First-principles data

anatase TiO2 with 3 Hf for Ti in 8 formula units, one quasi-random cell, stress-free, space group P2 / r2SCAN+rVV10 (remark: not checked against measurements) / mean bond length of Hf 2.057 Å / shortest bond of Hf 2.032 Å / effective coordination number of Hf 6 / largest displacement of Hf from its ideal site 0.07 Å / mean bond length of Ti 1.955 Å / shortest bond of Ti 1.904 Å
the 180° domain wall on (010) in polar orthorhombic (Pca21) Hf0.964La0.018Ta0.018O2, with the tetragonal pattern reversed and the polar layers in register, which is locally Pbca, one random arrangement of 168 sites / r2SCAN+rVV10 / mean bond length of Hf (inside a domain) 2.146 Å / mean bond length of La (inside a domain) 2.382 Å / mean bond length of Ta (inside a domain) 2.069 Å / mean bond length of Hf (at the wall) 2.145 Å